Computed values

According to rev-vdW-DF2, an ordered monolayer of the sulfonic acid C18H38O3S (R-SO3H → RSO3* + ½ H2, R = octadecyl) on adsorbate-free Ru(0001) surface (3.97 molecules per nm², 1 per cell) has a total number of gauche linkages in the tails of 0 per cell, a ⟨N_bonds⟩ (molecule–surface) of 3 per molecule and a bond length ⟨r(O_mol–Ru_surf)⟩ of 2.22 angstrom.
According to rev-vdW-DF2, an ordered monolayer of the carboxylic acid C13H26O2 (R-COOH → RCOO* + ½ H2, R = dodecyl) on bare Co(0001) (4.76 molecules per nm², 1 per cell) has a total number of gauche linkages in the tails of 0 per cell, a ⟨N_bonds⟩ (molecule–surface) of 2 per molecule and a bond length ⟨r(O_mol–Co_surf)⟩ of 1.98 angstrom.
At the rev-vdW-DF2 level, an ordered monolayer of the phosphonic acid C12H27O3P (R-PO(OH)2 → RPO3H* + H*, R = dodecyl, H* on a surface anion) on bare (0001) surface of α-Al2O3 (2.56 molecules per nm², 1 per cell) (remark: protons moved, so the layer isn't quite the equation's product; includes a rearrangement of the surface) shows a total number of gauche linkages in the tails of 0 per cell, a ⟨N_bonds⟩ (molecule–surface) of 3 per molecule and a bond length ⟨r(O_mol–Al_surf)⟩ of 1.82 angstrom.
At the rev-vdW-DF2 level, an ordered monolayer of the alkene C14H25F3 (Si-H* + R-CH=CH2 → Si-CH2CH2R*, R = 12,12,12-trifluorododecyl) on H–Si(111) (one H on each surface Si) (3.91 molecules per nm², 2 per cell) shows a total number of gauche linkages in the tails of 0 per cell, a ⟨N_bonds⟩ (molecule–surface) of 1 per molecule and a bond length ⟨r(C_mol–Si_surf)⟩ of 1.92 angstrom.
According to rev-vdW-DF2, an ordered monolayer of the alcohol C18H38O (R-OH → RO* + H*, R = octadecyl, H* on a surface anion) on adsorbate-free anatase TiO2(101) (3.45 molecules per nm², 2 per cell) (remark: protons moved, so the layer isn't quite the equation's product) has a total number of gauche linkages in the tails of 0 per cell, a ⟨N_bonds⟩ (molecule–surface) of 1 per molecule and a bond length ⟨r(O_mol–Ti_surf)⟩ of 2.27 angstrom.
According to rev-vdW-DF2, an ordered monolayer of the carboxylic acid C19H38O2 (R-COOH → RCOO* + H*, R = octadecyl, H* on a surface anion) on bare (-111)-oriented monoclinic HfO2 surface (2.29 molecules per nm², 1 per cell) has a total number of gauche linkages in the tails of 0 per cell, a ⟨N_bonds⟩ (molecule–surface) of 2 per molecule and a bond length ⟨r(O_mol–Hf_surf)⟩ of 2.21 angstrom.
At the rev-vdW-DF2 level, an ordered monolayer of the phosphonic acid C12H24F3O3P (R-PO(OH)2 → RPO3H* + ½ H2, R = 12,12,12-trifluorododecyl) on adsorbate-free Mo(110) surface (4.09 molecules per nm², 2 per cell) shows a total number of gauche linkages in the tails of 0 per cell, a ⟨N_bonds⟩ (molecule–surface) of 3 per molecule and a bond length ⟨r(O_mol–Mo_surf)⟩ of 2.26 angstrom.
According to rev-vdW-DF2, an ordered monolayer of the thiol C8H18S (R-SH → RS* + ½ H2, R = octyl) on adsorbate-free Cu(111) surface (4.55 molecules per nm², 1 per cell) (remark: without the metal adatoms that real thiolates bind) has a total number of gauche linkages in the tails of 0 per cell, a ⟨N_bonds⟩ (molecule–surface) of 2 per molecule and a bond length ⟨r(S_mol–Cu_surf)⟩ of 2.29 angstrom.